Computed values

formula	system	theory	remark	result
O vacancy in the vicinity of the a-InGaZnO4/a-SiO2 interface	at a depth of 3.0 Å in amorphous SiO2 from interface 2, 2-fold coordinated by Si	HSE06 hybrid DFT	one site in one model; one charge is only metastable; not converged with the cell's size; this method missed its lab check	+2/0 trap level above the valence band edge of amorphous SiO2 5.11 eV; energy from the +2/0 transition level up to the amorphous SiO2 CBM 2.36 eV
pair of neutral Ca and Sn atoms in vacuum	lowest state found, E(AB) − E(A) − E(B)	scalar-relativistic r2SCAN	not checked against measurements	E_int at R = 1.2 Å 75.65 eV; E_int at R = 1.3 Å 51.67 eV; E_int at R = 1.4 Å 35.22 eV; E_int at R = 1.5 Å 24.02 eV; E_int at R = 1.6 Å 16.41 eV; E_int at R = 1.8 Å 7.678 eV
(111) face of TiN with a full O adlayer, one-third H-capped, occupying the positions of the missing next N layer	N atom (bonded to 2 H and 2 C) of intact adsorbed HNMe2, areal coverage of 1.08 per square nanometer	PBEsol ΔSCF on r2SCAN+rVV10 geometries	not checked against measurements; an idealized termination; at best metastable, as a reacted form is lower; the hole is probably overscreened in this small cell	core-level N 1s binding-energy shift (relative to N bonded to H and 2 C in gaseous HNMe2, after adding the adsorbate-free surface's work function) 0.29 eV
polar orthorhombic (Pca21) HfO2 with Nb on 12.5% of the cation sites and N on 6.25% of the anion sites	stress-free, one quasi-random Hf28Nb4O60N4 cell, uniform polarization reversal with oxygen crossing the cation planes, through Pbcm	r2SCAN+rVV10	-	mean anion–cation relative displacement 0.682 Å; effective charge per anion over the polarisation reversal path -2.03 e
amorphous In-Ga-Zn oxide (In:Ga:Zn = 1:4:1)	metal with a share of the trapped electrons at interstitial H (charge -1; with two electrons trapped on metals)	LAK ΔSCF on r2SCAN geometries	not checked against measurements; a learned potential made the glass; without the cell's charged background, about 0.2 eV higher per unit of positive charge; some sites may ionize in a larger cell; most sites include a lasting rearrangement of the glass; most sites are probably less stable than at charge +1	average In 3d chemical shift at 9 indium sites from the mean indium binding energy in the defect-free film -0.48 eV; lowest In 3d binding energy shift among 9 In sites with respect to the In average in the defect-free film -0.86 eV; maximum ΔEB(In 3d) over 9 In-occupied sites, referenced to the mean for In in the defect-free film -0.02 eV
amorphous Ga-Zn oxide (Ga:Zn = 2:1)	O atom (bonded to 1 Ga and 2 Zn; 3.89 Å from the defect) at interstitial H (charge +1; as a hydroxyl; nearest metals Ga at 2.4 Å, Zn at 2.5 Å, Ga at 2.7 Å, Ga at 2.8 Å and Zn at 2.8 Å)	r2SCAN meta-GGA	such values missed their lab check; a learned potential made the glass; the sign means little, as η is near 1	C_Q (e²qQ/h) of ¹⁷O -4.40 MHz; EFG asymmetry parameter η 0.94
clean Mo(110)	reaction [O]* + Mo(CO)6 → [O]Mo(CO)5* + CO at a full inhibitor layer of butanoic acid (bound by nPrCOOH → C4H7O* + O* + ½ H2; 3.9 per nm²), supercell area 1.54 nm², p_gas = 10 Pa	transition-state theory on optB88-vdW//r2SCAN+rVV10	not checked against measurements; an unconfirmed saddle; with estimated vibrations	Arrhenius activation energy Ea with the adsorbed state as initial state, T = 250 °C 1.79 eV; log10(k/s⁻¹) from the adsorbed state at 250 °C -8.3; common logarithm of the rate coefficient for the reverse process (per second) at 250 °C 6.5; log10 of the reaction probability per impingement at T = 250 °C -19.8
hydroxylated (101) face of α-cristobalite SiO2 with 4.9 OH nm⁻² present as single silanols	band of the antisymmetric deformation of CH3 bonded to N (mixed with the umbrella of CH3 bonded to N; 8 modes per cell) at the reacting site after the step O-H* + SiMe2(NMe2)2 → O-SiMe(NMe2)2* + CH4, in-plane cell area of 1.6 nm²	r2SCAN+rVV10	such values missed their lab check in r2SCAN+rVV10; the product may have lower forms	harmonic frequency ω of the band's lowest-frequency mode 1459 cm-1; upper end of the band's harmonic frequency range 1522 cm-1; harmonic wavenumber for polarization perpendicular to the surface 1498 cm-1; harmonic frequency ω as probed by a surface-parallel IR field 1493 cm-1
a free-standing (001) film of 6 cation layers cut from monoclinic (P21/c) HfO2	in-plane lattice relaxed, with areas as cut, bare	r2SCAN+rVV10	not checked against measurements	mean bond length of surface oxygen with 2 cation neighbours 1.99 Å; mean Bader charge of 2-coordinate oxygen at the surface -1.25 e; mean bond length of surface oxygen with 3 cation neighbours 2.06 Å; mean Bader charge of 3-coordinate oxygen at the surface -1.30 e; mean bond length of surface oxygen with 4 cation neighbours 2.21 Å; mean Bader charge of 4-coordinate oxygen at the surface -1.37 e
aqueous half-reaction [MoO2Cl2(H2O)2] + e⁻ ⇌ [MoOCl2(OH)2(H2O)]⁻	-	r2SCAN-D4/SMD//B3LYP-D4 with no outer waters and a literature proton hydration energy	the same calculation in ωB97M-V/SMD missed its lab check; the method's mean absolute error on like measurements is 0.26 V	standard reduction potential E° versus the standard hydrogen electrode 0.08 V
CsCl-type InPd	after r2SCAN structural relaxation	r2SCAN+SOC	-	ρ₀λ product (constant mean free path approximation) 9.06 ×10⁻¹⁶ Ω m²
Si	Y interstitial, charge 0, spin 3/2, about Td symmetry, nucleus: Si with 4 Si at 2.33 to 2.50 Å and 1 Y at 2.84 Å, 2.84 Å from the atom with the most spin, mean of 6 alike	HSE06 hybrid DFT	the ground state is unsure; probably depends on the cell's size; the isotropic part lacks core polarization	isotropic hyperfine constant a(²⁹Si) 0.38 MHz; ²⁹Si dipolar hyperfine coupling T (A∥ = a_iso + 2T) -2.72 MHz